First-principles data

r2SCAN predicts that neutral niobium on the platinum site (site 2 of 4) in Nb1 Pt9 Zr2 [P4/mmm, tetragonal] (24 atoms per supercell) has a density of states within about 0.4 eV of the Fermi energy of 0.532 states/eV per atom.
BEEF-vdW predicts that substitutional zinc on the titanium site (6-fold site) in ε-TiO (on 1 of 18 sublattice sites) has a density of states within about 0.4 eV of the Fermi energy of 0.216 states/eV per atom.
PBEsol gives substitutional aluminum on the platinum site (site 3 of 4) in In2 Pt9 W1 [P4/mmm, tetragonal] (on 1 of 18 sublattice sites) a density of states within about 0.4 eV of the Fermi energy of 0.541 states/eV per atom.
HSE06 gives neutral aluminum on the silver site in Ag1 Al2 Cu4 Ni1 [R3m, rhombohedral] (32 atoms per supercell) a density of states within about 0.4 eV of the Fermi energy of 0.238 states/eV per atom.
optPBE-vdW predicts that substitutional iron on the manganese site (4-fold site) in Mn5 Ni1 S8 [I-4m2, tetragonal] (on 1 of 10 sublattice sites) has a density of states within about 0.4 eV of the Fermi energy of 0.585 states/eV per atom, a spin polarization around the Fermi energy of -20.89 %, a total spin moment per cell of 12.36 μ_B and a max. atomic spin moment ms of 3.269 μ_B.
MVS gives substitutional silver on the iridium site in Cr1 Ir1 Ti2 [Fm-3m, cubic] (on 1 of 8 sublattice sites) a density of states within about 0.4 eV of the Fermi energy of 0.701 states/eV per atom, a spin polarization around the Fermi energy of -59.66 %, a total spin moment per cell of 7.234 μ_B and a max. atomic spin moment ms of 2.101 μ_B.
HSE06 gives a neutral platinum monovacancy (10-fold site) in Bi1 In1 Pt5 [P4/mmm, tetragonal] (28 atoms per supercell) a density of states within about 0.4 eV of the Fermi energy of 0.253 states/eV per atom.
r2SCAN gives a neutral Pt vacancy in Pt3Pd3GeSi2 [P3] (27-atom cell) a density of states within about 0.4 eV of the Fermi energy of 0.231 states/eV per atom.